Simulation summary

At the optB86b-vdW level, TlPb2O2Br3 (C2/m) shows a total magnetic moment per atom of 0.00 Bohr magnetons per atom.
According to r²SCAN, AgCdInS3 (R3m) has a total magnetic moment per atom of 0.00 Bohr magnetons per atom.
According to r²SCAN, beta-gallium oxide (C2/m) has a total magnetic moment per atom of 0.00 Bohr magnetons per atom.
According to r2SCAN+rVV10, beta-LiAsSe2 has a total magnetic moment per atom of 0.00 Bohr magnetons per atom.
According to r2SCAN+rVV10, CaZnP2O7 (P2_1) has a total magnetic moment per atom of 0.00 Bohr magnetons per atom.
At the r2SCAN+rVV10 level, cuprous aluminum tetrachloride (I-4) shows a total magnetic moment per atom of 0.00 Bohr magnetons per atom.
According to optB86b-vdW, Pb2HgO2Cl2 (C2/m) has a total magnetic moment per atom of 0.00 Bohr magnetons per atom.
At the r²SCAN level, PuMg2Ni2 (Pmmn) shows a total magnetic moment per atom of 0.00 Bohr magnetons per atom.
According to r²SCAN, SrCa2Bi2 (P-3m1) has a total magnetic moment per atom of 0.00 Bohr magnetons per atom.
At the r²SCAN level, scheelite-type barium molybdate shows a total magnetic moment per atom of 0.00 Bohr magnetons per atom.
According to r²SCAN, TcRhAlSi (Pmma) has a total magnetic moment per atom of 0.00 Bohr magnetons per atom.
According to r2SCAN+rVV10, KPd2AlBi (I4/mmm) has a total magnetic moment per atom of 0.00 Bohr magnetons per atom.
According to r²SCAN, K2NaSb (P6_3/mmc) has a total magnetic moment per atom of 0.00 Bohr magnetons per atom.
According to HSE06+D3, CuBe2AlTe4 (I-4) has a total magnetic moment per atom of 0.00 Bohr magnetons per atom.
According to r²SCAN, WC-type zirconium monosulfide has a total magnetic moment per atom of 0.00 Bohr magnetons per atom.
According to r²SCAN, calcium sulfide (F-43m) has a total magnetic moment per atom of 0.00 Bohr magnetons per atom.